Computed values

Compound, Case, Functional, Remark, Result
low-density amorphous structure of InGaZnO4 at 5.24 grams per cubic centimetre, "In atom (with a share of the trapped electrons; neighbours O at 2.15, 2.26 and 2.30 Å; nearest metal In at 2.97 Å; 2.27 Å from the defect) at an O vacancy holding one H (charge -1; as H on metal; the missing O was bonded to 2 In and 2 Zn; nearest metals Zn at 2.1 Å, In at 2.2 Å, In at 2.3 Å, Zn at 2.3 Å and Ga at 3.4 Å)", r2SCAN, "a learned potential made the glass; it may ionize in a larger cell; metals trap two of the electrons, and in HSE06 such forms are almost never as stable as charge +1", n_s(defect) − n_s(no defect) within the same atom's sphere 0.27
NH3 binding to [Co(H2O)6]³⁺ in water (giving [Co(NH3)(H2O)5]³⁺ + H2O), -, r²SCAN-D4/SMD//B3LYP-D4 with no outer waters, the same calculation in ωB97M-V/SMD missed its lab check; the method's mean absolute error on like measurements is 8.8 log units, base-10 logarithm of the binding constant K at 25 °C 12.0